Calculated properties

At the RPBE//r2SCAN+rVV10 level, the reaction N(surface) + O2(g) → 2 O(surface) + 1/2 N2(g) on initially bare ZrN(100) with 1.2 N per nm² removed and 2 O put in place of each (0.84 nm² cell) (remark: not checked against measurements) shows a mean reaction energy between zero coverage and this coverage of -5.19 eV. According to PBEsol, antipolar HfO2 (orthorhombic, Pbca, No. 61) with cation-site occupancies of 12.5% La and 6.25% Si and a compensating O-site vacancy fraction of 3.12% (stress-free, one quasi-random Hf26La4Si2O62 cell) (remark: not checked against measurements) has a minimum pseudocubic lattice parameter of 5.057 angstrom, an intermediate pseudo-cubic cell parameter of 5.125 angstrom and a longest edge of the pseudocubic cell of 5.273 angstrom. According to RPBE on PBEsol geometries, interstitial O at the 1/2⟨111⟩ 71° mixed dislocation in Nb (Im-3m) (Burgers vector 1/2⟨111⟩, line along ⟨111⟩, glide plane (110), one defect per 8.5 Å of line) (remark: the same calculation in r2SCAN missed its lab check in other metals) has a defect–dislocation interaction energy, with attraction counted as positive of 0.18 eV. At the ωB97M-V/SMD//B3LYP-D4 with no outer waters level, the anation of [V(H2O)6]³⁺ by C2H4NO2⁻ in aqueous medium to yield [V(C2H5NO2)(OH)(H2O)4]²⁺ and H2O (ligand, in any protonation state: glycinate) (remark: this method missed its lab check; the method's mean absolute error on like measurements is 9.3 log units) shows a binding constant expressed as log10 K at 25 °C of 22.6 and a ΔG° of reaction at 25 °C of -129.2 kJ/mol. According to rev-vdW-DF2, an ordered monolayer of the phosphonic acid C18H39O3P (R-PO(OH)2 → RPO3H* + H*, R = octadecyl, H* on a surface anion) on clean rutile GeO2(110) slab (remark: not checked against measurements; sensitive to the slab's thickness; a small difference, which magnifies errors; at one density or more, not every molecule is bonded to the surface; at one density or more, protons moved, so the layer isn't quite the equation's product) has a reaction energy per additional molecule as coverage goes from 3.74 to 4.20 nm⁻² (negative if favourable) of -2.2 eV. At the HISS level, V_O + F near the interface of m-HfO2(001) on amorphous SiO2 (0.7 Å into the monoclinic HfO2 from interface 1) (remark: one site in one model; its rebonding leaves an atom further out short of a bond; not checked against measurements) shows a binding energy Eb referenced to an isolated F atom, positive for a bound state, with the defect charge unchanged at 0 of 6.38 eV and a binding energy (positive if bound) relative to a free F atom (Fermi level at the CBM of monoclinic HfO2) of 7.50 eV. According to harmonic transition-state theory on rev-vdW-DF2, the reaction H2O2* → OOH* + H* on Rh(111) precovered with 3.0 CH2CHCH2 per nm² (1.01 nm² cell) (remark: this method missed its lab check on clean surfaces' barriers; may be too fast, as any rise to the separated fragments isn't counted; a reactant or product has no intact minimum) has a log10 of the forward rate constant in s⁻¹ at 200 °C of 9.5, a log10 of the forward rate constant in s⁻¹ at 300 °C of 10.1 and a log10 of the forward rate constant in s⁻¹ at 400 °C of 10.5. At the ωB97M-V//r2SCAN+rVV10 level, the ligand transfer F* + AlCl(CH3)2 → Cl* + AlF(CH3)2, which hands Cl to a top In atom (originally bonded to 6 F; already with 1 Cl in place of as many F) on InF3(01-12) surface (1.17 nm² cell) (remark: r2SCAN+rVV10 missed its lab check on barriers; a barrierless path may exist; a higher saddle may lie on the way; a lower path may exist; a more strongly bound state lies off this path; other bonds change too; the barrier may be largely the molecule's release from another site) shows an effective activation energy Ea,eff (largest uphill climb from any state to a later one, desorption included) of 2.24 eV. According to HSE06, Mo on Ga's site in wurtzite GaN (P63mc) (charge +2, spin 1/2, about Cs symmetry, nucleus: Ga with 4 N at 1.92 to 2.01 Å, 3.26 Å from the atom with the most spin, mean of 2 alike) (remark: the isotropic part lacks core polarization) has a ⁶⁹Ga isotropic hyperfine coupling of 66.1 MHz and a b(⁶⁹Ga) (axial hf term, A∥ = a + 2b) of 4.97 MHz. According to r2SCAN, an added Ir atom in a-HfAl2O5 (mean over cells' lowest sites) (remark: not checked against measurements; a learned potential made the glass) has a triple donor level (3+/2+) above Ev of 0.86 eV, a double donor level (2+/1+) above Ev of 1.67 eV and a transition level (1+/1−) above Ev of 3.07 eV. At the PBE0-D3(BJ)//ωB97X-D3(BJ) level, gas-phase ligand exchange between BH2Br and AlH3 to form BH3 and AlH2Br (remark: not checked against measurements) shows a ΔH_rxn at 298 K of -69.6 kJ/mol. At the HSE06 ΔSCF level, an O atom (bonded to 1 H at 0.97 Å, 1 Zn at 1.96 Å and 1 Hf at 2.18 Å; bonded to the added H; 0.7 Å into the amorphous InGaZn4O7 from the interface) at an O vacancy with added 2 H (charge +4; 2.0 Å into the amorphous InGaZn4O7 from the interface) in a stack of amorphous InGaZn4O7 capped with amorphous HfO2 (remark: atoms' shifts narrowly missed their lab check; one small model of the interface; includes a wider rearrangement of the stack; the passivant doesn't stay bonded at the defect) shows an O 1s binding energy shift with respect to the same atom without the defect of 2.41 eV. According to ωB97M-V/SMD//B3LYP-D4 with 12 explicit outer waters plus a DLPNO-CCSD(T) correction found without them, the displacement of one H2O from aqueous [Rh(H2O)6]³⁺ by SO4²⁻ to form [Rh(SO4)(H2O)5]⁺ (ligand, in any protonation state: sulfate) (remark: the same calculation in ωB97M-V/SMD missed its lab check; the method's mean absolute error on like measurements is 2.3 log units) has a binding constant expressed as log10 K at 25 °C of 9.9. At the harmonic transition-state theory on RPBE//rev-vdW-DF2 level, SiH2I2* → SiH2I* + I* on Cl-precovered, Si-terminated NbSi2(10-12) (9.1 Cl/nm²) (1.53 nm² cell) (remark: the surface itself rearranges; the layer rearranges into a lower form than its reference; it may split as it lands; the layer has a lower arrangement that the search missed; counts from the reactant's rearranged layer; the top may be too high, as its layer is in a higher form than the reactant's; the search may have missed a lower arrangement of the layer; may include a further rebuilding of the surface; the reactant is unbound in this method, so this means little) shows a log10 of the forward rate constant in s⁻¹ at 200 °C of -30.8, a log10 of the forward rate constant in s⁻¹ at 300 °C of -23.3 and a log10 of the forward rate constant in s⁻¹ at 400 °C of -18.0. At the HSE06 on r2SCAN geometries level, the F-43m GaP host with tellurium incorporated at 3.12% of the phosphorus lattice positions (7.7×10²⁰ cm⁻³) (periodic array of neutral dopants, at the undoped r2SCAN lattice, no spin-orbit coupling) (remark: not checked against measurements; the sampled k-points may miss some valleys) shows an EF − E_CBM of 0.239 eV. At the r2SCAN level, an O atom (bonded to 2 Ga and 1 Zn; 2.80 Å from the defect) at an O vacancy holding two H (charge +2; as one H on metal and a hydroxyl; the missing O was bonded to 2 In, 1 Ga and 1 Zn; nearest metals Zn at 2.0 Å, In at 2.2 Å, In at 2.3 Å, Ga at 2.5 Å and In at 3.4 Å) in amorphous In-Ga-Zn-O (In:Ga:Zn = 1:2:1) (remark: such values missed their lab check; a learned potential made the glass) shows a C_Q(¹⁷O) of 6.45 MHz and an asymmetry parameter η of the electric field gradient tensor of 0.39. At the PBEsol ΔSCF on r2SCAN+rVV10 geometries level, a W atom (in F5W; bonded to 5 F, and to O of the surface) of reacted WF6 (split into F5OW (with O from the slab, with no bond to the surface) and F (on Mg)) on hydroxylated (111) surface of MgO with a bridging OH coverage of 13.1 nm⁻² (coverage 1.09 per nm²) (remark: not checked against measurements; other products may be lower; less sure, as electrons probably drifted into a level that the hole pulls down; less sure for a transition metal in a compound) shows a W 4f7/2 binding energy shift relative to W bonded to 6 F in gas-phase WF6 of -5.83 eV. According to r2SCAN, an In_{Si} center in zircon (ZrSiO4) (remark: this charge state isn't settled) has an on-site magnetic moment of In in the +2 charge state, integrated over the PAW sphere of 0.00 μ_B. According to r2SCAN on HSE06 geometries, the O_{N}-Mg_{Al} associate in AlN (charge +1, spin 1/2, about Cs symmetry, nucleus: Mg with 3 N at 1.98 to 2.21 Å and 1 O at 2.02 Å, part of the defect, 2.21 Å from the atom with the most spin) has a spin-up minus spin-down electron count in the atom's Voronoi cell of 0.020 electrons. According to r2SCAN, an O atom (bonded to 1 In, 1 Ga and 2 Zn; 2.57 Å from the defect) at an O vacancy holding one H (charge -1; as H on metal; the missing O was bonded to 3 In and 1 Zn; nearest metals Zn at 2.1 Å, In at 2.3 Å, In at 2.5 Å, In at 2.5 Å and In at 2.8 Å) in amorphous InGaZnO4 of low density (5.53 g/cm³) (remark: such values missed their lab check; a learned potential made the glass; it may ionize in a larger cell; metals trap two of the electrons, and in HSE06 such forms are almost never as stable as charge +1) has a C_Q(¹⁷O) of -2.25 MHz and an asymmetry parameter η of the electric field gradient tensor of 0.32. According to LAK on r2SCAN geometries, a Zn atom (bonded to 4 O; 2.50 Å from the defect) at interstitial H (charge -1; as a hydroxyl; nearest metals Zn at 2.3 Å, Zn at 2.5 Å, Zn at 2.5 Å, Zn at 2.5 Å and In at 2.8 Å) in amorphous In-Zn oxide (In:Zn = 1:5) (remark: such values missed their lab check; a learned potential made the glass; it may ionize in a larger cell; metals trap two of the electrons, and in HSE06 such forms are almost never as stable as charge +1; includes a lasting rearrangement of the glass; the sign means little, as η is near 1) has a C_Q (e²qQ/h) of ⁶⁷Zn of 21.8 MHz. At the PBEsol level, the Re_{Mo}-C_{S} associate in molybdenite (MoS2) (P63/mmc, hexagonal) (2H polytype, at the measured lattice, charge 0, Cs symmetry, local vibrational mode: the 2nd highest of 3) shows a harmonic vibrational frequency of 597 cm^-1. At the transition-state theory on HSE06-D3(BJ)//r2SCAN+rVV10 level, the reaction O-H* + TiCl4 → O-TiCl3* + HCl (first ligand exchange) on OH/H-terminated Si0.5Ge0.5(100), OH on the dimer Si and H on the dimer Ge, alternating sides along the row (1.22 nm² cell) (remark: r2SCAN+rVV10 missed its lab check on barriers; one random arrangement of the alloy) shows a log k (base 10, s⁻¹) referenced to the adsorbed state, T = 100 °C of 6.8, a log k (base 10, s⁻¹) referenced to the adsorbed state, T = 200 °C of 8.1, a log k (base 10, s⁻¹) referenced to the adsorbed state, T = 300 °C of 9.0 and a log k (base 10, s⁻¹) referenced to the adsorbed state, T = 400 °C of 9.6. According to ωB97M-V/SMD//B3LYP-D4, the oxidation in water of the germanium–hydrogen bond of GeH2(GeH3)-H, a cluster representing germanium, by H2SO5 (3 further explicit waters, etchant at 1 mol/L, its parts already together, one-step oxidation) (remark: this method missed its lab check; the change with temperature is unreliable; B3LYP-D4 and ωB97M-V disagree, so the saddle may be misplaced; probably too high, as this functional overestimates saddles with a long O-O bond; ωB97M-V's barriers for Ge and SiGe are far above those from measured etch rates) has a maximum Gibbs energy rise from the reactants or any minimum to a later transition state at 80 °C of 133.8 kJ/mol, a log10 of the Eyring rate constant per bond (s⁻¹) at 80 °C and 1 M preassociated etchant of -6.9, a maximum Gibbs energy rise from the reactants or any minimum to a later transition state at 130 °C of 141.7 kJ/mol and a log10 of the Eyring rate constant per bond (s⁻¹) at 130 °C and 1 M preassociated etchant of -5.4. According to r2SCAN with HSE06 band edges, a C_{O} center in orthorhombic ordered Mg0.5Zn0.5O (Pmc21, orthorhombic) (an ordered alloy, on the 2a site with 2 Mg + 2 Zn neighbours at a mean 1.98 Å) (remark: such peaks were too low in GaN) has a PL band maximum ħω_max for radiative capture of a CBM electron in charge state +1 of 1.24 eV. According to HSE06-D3(BJ)//r2SCAN+rVV10, the etch step (*O)2(*S)SiF + HF(g) + NH3(g) → (*O)(*S)SiF2 + *OH + NH3(g) (HF breaking the Si-O back bond, with NH3 as the proton's relay; S in place of one of the site's O neighbours) on OH-terminated α-cristobalite SiO2(101) (4.9 single silanols/nm²) (1.63 nm² cell) (remark: r2SCAN+rVV10 missed its lab check on barriers; a higher saddle may lie on the way; the saddle covers only a later part of the step) has an E(TS) − E(adsorbed state) of 1.29 eV and a TS energy relative to separated reactants of -0.35 eV. At the r2SCAN+rVV10//rev-vdW-DF2 level, the reaction Al(dmap)I* → Al(dmap)* + I* on Al/Cu-terminated η2-CuAl(001) (axes b < c < a) (dmap: 1-dimethylamino-2-propoxide) (remark: the same calculation in rev-vdW-DF2 missed its lab check; the saddle has no imaginary mode on a rigid slab) shows an Ea from the adsorbed reactant of 0.22 eV. According to r2SCAN+rVV10, a shorted capacitor of polar (Pca21) Hf0.5Zr0.5O2 (111) between Ru(0001) electrodes (6 cation planes thick, ordered alloy, hcp Ru strained to fit the film, abrupt single-domain model, polarization counted from cubic fluorite, with Mo in place of all the outermost cations and 1 O added for each outermost cation at its top interface, polarized away from the top interface, at the interface that the polarization points away from) (remark: not checked against measurements; the film reconstructed here) has an interfacial O–Ru contact density (O in the film, Ru in the electrode) of 19.9 per nm², a shortest O(film)–Ru(electrode) distance of 1.92 angstrom, an average length of interfacial contacts between O atoms of the film and Ru atoms of the electrode of 2.07 angstrom, an interfacial Mo–Ru contact density (Mo in the film, Ru in the electrode) of 2.2 per nm², a shortest Mo(film)–Ru(electrode) distance of 3.53 angstrom and an average length of interfacial contacts between Mo atoms of the film and Ru atoms of the electrode of 3.53 angstrom. According to RPBE//rev-vdW-DF2, SiH3SiHSiH3 adsorbed on Ni-terminated δ-Ni2Si(100) (axes b < a < c) precovered with 2.9 PF3 per nm² (1.05 nm² cell) (remark: the same calculation in rev-vdW-DF2 missed its lab check on clean surfaces; the layer rearranges into a higher form than its reference, and a lower one may exist; an adsorbate has partly split) has a formation energy with SiH4(g) and H2(g) as reference states of -1.11 eV. According to PBEsol on HSE06 geometries, the W_{Hf}-C_{O} associate in monoclinic HfO2 (charge -2, spin 1, on the O site with 4 Hf at a mean 2.20 Å, about C1 symmetry, nucleus: Hf with 6 O at 2.08 to 2.27 Å and 1 C at 2.16 Å, 3.26 Å from the atom with the most spin) has a spin-up minus spin-down electron count in the atom's Voronoi cell of 0.035 electrons. At the TASK level, a Si vacancy with added H near the interface of SiO2 on Si0.75Ge0.25(001) strained to Si (3.5 Å into the Si0.75Ge0.25 from interface 1) (remark: one site in one model; shallow levels aren't counted; a nearby site is lower; the defect moves or rebonds away from this site) shows a stable charge state at the VBM of Si0.75Ge0.25 of 0.00 e and a charge state with the lowest formation energy for EF at the CBM of Si0.75Ge0.25 of -1 e. According to HSE06-D3(BJ)//r2SCAN+rVV10, the etch step SOCl2(g) → Cl (on 1 Zn) + SOCl (on 1 S) (SOCl2 breaking its S-Cl bond) on adsorbate-free zinc-blende ZnS(110) surface (1.22 nm² cell) (remark: not checked against measurements; the saddle may be that of another motion) has an E(TS) − E(adsorbed state) of 0.33 eV, a TS energy relative to separated reactants of -0.45 eV, an activation energy of the reverse reaction of 0.10 eV and an effective barrier, defined as the largest rise from any state to a later state of 0.33 eV.